First-principles data

Task: estimate the GGA-PBEsol result for monoclinic ZrPt3Si4 [Pm] (-3% biaxial strain in the (001) plane).
Answer: mean atomic volume 15.6 A^3/atom

Task: estimate the PBE+D4 result for Bi2Sb2Se3Te3 [R3m].
Answer: mean atomic volume 30.1 A^3/atom

Task: estimate the PBE+D3(BJ) result for CSiO4 [P63].
Answer: mean atomic volume 11.7 A^3/atom

Task: estimate the PBE+D3(BJ) result for orthorhombic NbW3Se8 [Pmm2] (-2% biaxial strain in the (010) plane).
Answer: mean atomic volume 19.5 A^3/atom

Q: What does GGA-PBE give for tetragonal SbTe4 [P4/mcc] (-2.25% biaxial strain in the (001) plane)?
A: The mean atomic volume is 32.8 A^3/atom.

Q: What does GGA-PBE give for cubic BaPbTiSnO6 [F-43m] (-2.4% uniaxial strain along [001])?
A: The mean atomic volume is 13.4 A^3/atom.

Q: What does PET-OMAD-S (machine-learned potential) give for trigonal Cs3BiSbBr9 [P3m1] (+1.2% uniaxial strain along [1-100])?
A: The mean atomic volume is 37.6 A^3/atom.

Task: estimate the LDA result for La2ScAlO6 [C2/m] (+1.5% biaxial strain in the (100) plane).
Answer: mean atomic volume 11.8 A^3/atom

Task: estimate the GGA-PBEsol result for Ba2BiTaO6 [P4/mmm].
Answer: mean atomic volume 15.6 A^3/atom

Task: estimate the CHGNet 0.3.0+D3(BJ) (machine-learned potential) result for 1T-HfSe2 [P-3m1].
Answer: mean atomic volume 23.9 A^3/atom

Q: What does PET-OMat-S (machine-learned potential) give for hexagonal Si4C3Ge [P6_3mc] (-4.5% uniaxial strain along [0001])?
A: The mean atomic volume is 12.4 A^3/atom.

Q: What does r²SCAN give for Zn2InGa3O8 [R-3m]?
A: The mean atomic volume is 11.0 A^3/atom.